* orthorhombic FeH5Lu (Cmcm): r²SCAN EFG tensor eigenvalue Vzz for Lu -8.94 ×10²¹ V/m², asymmetry parameter η of the Lu EFG tensor 0.86, magnitude of the Lu quadrupole coupling constant 755 MHz, highest Lu NQR frequency 149 MHz, EFG tensor eigenvalue Vzz for Fe 8.89 ×10²¹ V/m², asymmetry parameter η of the Fe EFG tensor 0.34
* monoclinic C10H18N2S2 (C2/c): r2SCAN+rVV10 EFG tensor eigenvalue Vzz for N -6.57 ×10²¹ V/m², asymmetry parameter η of the N EFG tensor 0.08, magnitude of the N quadrupole coupling constant 3.25 MHz, highest N NQR frequency 2.50 MHz, EFG tensor eigenvalue Vzz for S -20.2 ×10²¹ V/m², asymmetry parameter η of the S EFG tensor 0.87
* hexagonal AuLaO2 (P63/mmc): r²SCAN EFG tensor eigenvalue Vzz for La 27.2 ×10²¹ V/m², asymmetry parameter η of the La EFG tensor 0.00, magnitude of the La quadrupole coupling constant 136 MHz, highest La NQR frequency 29.1 MHz, EFG tensor eigenvalue Vzz for O 9.44 ×10²¹ V/m², asymmetry parameter η of the O EFG tensor 0.00
* tetragonal AsPt5Ti (P4/mmm): r²SCAN EFG tensor eigenvalue Vzz for Ti 0.13 ×10²¹ V/m², asymmetry parameter η of the Ti EFG tensor 0.00, magnitude of the Ti quadrupole coupling constant 0.794 MHz, highest Ti NQR frequency 0.170 MHz, EFG tensor eigenvalue Vzz for As 2.01 ×10²¹ V/m², asymmetry parameter η of the As EFG tensor 0.00